First-principles data

[DFT-PBEsol] ZrSe2, 2D sheet, uniaxial strain ε_xx = +2.4%, x ∥ shortest lattice vector: mean nearest-neighbour distance = 2.669 Å, distance between the outermost atomic planes = 3.125 Å, minimum first-shell coordination distance d_min of Zr = 2.669 Å, maximum first-shell Zr–neighbour separation r_max = 2.688 Å, in-plane strain perpendicular to the loading direction = -0.498 %
[DFT-PBEsol] InGa4PSb4 (R3m), +3% biaxial strain in the (10-10) plane: c = 54.33 Å, mass per unit volume = 5.208 g cm⁻³, mean nearest-neighbour distance = 2.617 Å, minimum first-shell coordination distance d_min of In = 2.577 Å, maximum first-shell In–neighbour separation r_max = 2.774 Å, strain perpendicular to the (10-10) plane = -2.135 %